DFT results

Crystal, Symmetry, System, Functional, Remark, Substitutional energy [eV]
hexagonal V6HfGe6, P6/mmm, "W-on-vanadium substitution, 1/18 substitution", HSE06, doubtful: it includes the strain energy of another functional's geometry, 1.1
rhombohedral Ti3Ta2C5, R-3m, "Ge-on-C substitution (next to 6 Ti), 1/20 substitution", MACE-MPA-0 (machine-learned potential), -, 3.0
orthorhombic Ga2MgCa5, Fmmm, "Sr-on-Ca substitution (14-fold site), 1/20 substitution", r2SCAN, -, 0.2
tetragonal Ga6CoBa, P4/mmm, "Ni-on-Co substitution, 1/4 substitution", PBEsol, -, -0.6